r²SCAN run on hydrogen interstitial (H_i) in amorphous In-Hf oxide with In:Hf = 5:1, in charge state +1, bonded as H–O(In)3 with O–In distances 2.23, 2.24, 2.37 Å, next O 2.63 Å from H (remark: a learned potential made the glass; this method's wavenumbers just missed their lab check) finished: O-H stretching frequency in the harmonic approximation = 3737 cm^-1, length of the O–H bond = 0.966 angstrom, Bader charge of H = 0.55 e
r²SCAN run on hydrogen interstitial (H_i) in amorphous In-Sc oxide with In:Sc = 5:1, charge state -1, hydroxyl group, O–In bonds 2.17 and 2.62 Å, O–Sc bond 2.17 Å, nearest H···O contact 2.19 Å (remark: a learned potential made the glass; this method's wavenumbers just missed their lab check) finished: O-H stretching frequency in the harmonic approximation = 3712 cm^-1, length of the O–H bond = 0.966 angstrom, Bader charge of H = 0.53 e
r²SCAN run on hydrogen interstitial (H_i) in amorphous In-Sn oxide with In:Sn = 5:1, charge -1, H bonded to an O whose In neighbours lie at 2.13 and 2.14 Å, next O at 1.81 Å from the H (remark: a learned potential made the glass; this method's wavenumbers just missed their lab check) finished: O-H stretching frequency in the harmonic approximation = 3481 cm^-1, length of the O–H bond = 0.974 angstrom, Bader charge of H = 0.59 e
r²SCAN run on interstitial H in amorphous In-Ga-Zn oxide (In:Ga:Zn = 1:3:2), charge +1, as a hydroxyl whose O is bonded to Zn at 1.95 Å, In at 2.10 Å, with the next O 1.8 Å from H (remark: a learned potential made the glass; this method's wavenumbers just missed their lab check) finished: O-H stretching frequency in the harmonic approximation = 3362 cm^-1, length of the O–H bond = 0.983 angstrom, Bader charge of H = 0.61 e
r²SCAN run on interstitial H in amorphous In-Ge oxide (In:Ge = 5:1), charge -1, as a hydroxyl whose O is bonded to In at 2.16 Å, In at 2.37 Å, In at 2.48 Å, with the next O 2.23 Å from H (remark: a learned potential made the glass; this method's wavenumbers just missed their lab check) finished: O-H stretching frequency in the harmonic approximation = 3545 cm^-1, length of the O–H bond = 0.978 angstrom, Bader charge of H = 0.59 e
r²SCAN run on hydrogen interstitial (H_i) in amorphous Sn-Zn oxide with Sn:Zn = 2:1, charge +1, H bonded to an O whose Sn neighbours lie at 2.02 and 2.09 Å, next O at 1.58 Å from the H (remark: a learned potential made the glass; this method's wavenumbers just missed their lab check) finished: O-H stretching frequency in the harmonic approximation = 2955 cm^-1, length of the O–H bond = 1.002 angstrom, Bader charge of H = 0.63 e
r²SCAN run on hydrogen interstitial (H_i) in amorphous In-W oxide with In:W = 5:1, in charge state -1, bonded as H–O(In)3 with O–In distances 2.16, 2.19, 2.51 Å, next O 1.96 Å from H (remark: a learned potential made the glass; this method's wavenumbers just missed their lab check) finished: O-H stretching frequency in the harmonic approximation = 3525 cm^-1, length of the O–H bond = 0.977 angstrom, Bader charge of H = 0.62 e